Computed values

compound, symmetry, system, method, remark, result
Cd2ZnS3, Pmn21, -, r²SCAN, -, computed minimum direct band gap 1.739 eV
InCuAuTi, "F-43m, No. 216", "(110) facet, 4.5 Å film", GGA-PBEsol, -, N(E) within ~0.2 eV of EF 0.909 states/eV per atom
TiSi2-type Al2Ru, -, "aluminum-site sodium (Na_Al), 3.12% Na", TASK, -, computed ε(lowest unoccupied) − ε(highest occupied) 0.000 eV
TiHfN2, "R-3m, No. 166", "(11-20) facet, 6.2 Å film", GGA-PBEsol, -, electron work function 3.26 eV
Li2MgBr4, Cmmm, "Bi substituting for Mg, 1 in 8", AM05, -, total spin magnetic moment of the cell 1 μB
AgLiTl2Br2Cl2, "Pmm2, No. 25", -, HSE06, -, volume per atom 29.4 A^3/atom
ZnInBr3, "P1, No. 1", "zinc-site mercury (Hg_Zn) (site 1 of 2), 1 in 6", HSE06, -, computed largest spacing between adjacent energy levels near the Fermi level 2.556 eV; computed ε(lowest unoccupied) − ε(highest occupied) 2.556 eV
In4CuAu, "P4/mmm, No. 123", -, HSE06, -, N(E) within ~0.4 eV of EF 0.269 states/eV per atom
AlZn2Y4Mg, "R-3m, No. 166", "(10-10) facet, 7.3 Å film", HSEsol, -, N(E) within ~0.2 eV of EF 0.790 states/eV per atom
W2NbTa, "Fm-3m, No. 225", "(110) facet, 4.5 Å film", HSE06, -, electron work function 4.69 eV
Ti2CaO4, "Cmcm, No. 63", "titanium-site chromium (Cr_Ti), 1 in 12", GGA-PBEsol, -, N(E) within ~0.4 eV of EF 0.417 states/eV per atom; near-EF spin polarization -9.11 %; total spin magnetic moment of the cell 0.710 μB; highest spin magnetic moment among all atomic sites 2.004 μB
CuAsO4, "I-4, No. 82", "copper-site silver (Ag_Cu), 1 in 4", r²SCAN, -, ΔE_sub 1.23 eV
Pd3Sb2, "Ibam, No. 72", -, HSEsol, -, computed electronic band gap 0.00 eV
Al4Ni2PtCo, "P4mm, No. 99", -, GGA-PBEsol, -, N(E) within ~0.4 eV of EF 0.454 states/eV per atom; near-EF spin polarization 5.49 %; highest spin magnetic moment among all atomic sites 0.402 μB
IrLi3O4, "P-1, No. 2", -, GGA-PBEsol, -, highest spin magnetic moment among all atomic sites 0.800 μB
Mo3WTaN5, "P3m1, No. 156", "neutral vacancy on the tantalum sublattice (V_Ta), 40-atom cell", GGA-PBEsol, doubtful: the cell may not be fully relaxed, N(E) within ~0.4 eV of EF 0.467 states/eV per atom
InIr7, "Fm-3m, No. 225", -, LDA, -, N(E) within ~0.4 eV of EF 0.813 states/eV per atom
Mo5Ta2, "R-3m, No. 166", "(0001) facet, 6.4 Å film", r²SCAN, doubtful, N(E) within ~0.2 eV of EF 0.831 states/eV per atom
Al7Cu2NiPt2, "Cm, No. 8", -, GGA-PBEsol, "doubtful: the k-mesh, or the interpolation on it, may be too coarse", lattice parameter a 6.996 Å; length of lattice vector b 4.045 Å; c 13.72 Å
MoOCl3, "C2, No. 5", -, rVV10, -, computed largest spacing between adjacent energy levels near the Fermi level 1.115 eV; computed ε(lowest unoccupied) − ε(highest occupied) 0.391 eV
Ni3La2P4, "P-4m2, No. 115", "neutral vacancy on the lanthanum sublattice (V_La), 36-atom cell, from the pure elements", GAM, doubtful: it includes the strain energy of another functional's geometry, energy of formation 3.61 eV
Ni2V2O7, C2/c, -, HSEsol, not the ground state, highest spin magnetic moment among all atomic sites 1.708 μB
Ir4WTa3, "Pmmm, No. 47", "iridium-site platinum (Pt_Ir) (next to 4 Ir, 6 Ta and 2 W), 1 in 16", MACE-MPA-0 (machine-learned potential), -, ΔE_sub -0.19 eV
Ti4SnTe8, R-3m, "neutral C interstitial, 26-atom cell", r²SCAN, -, maximum host-atom displacement Δr_max 1.129 Å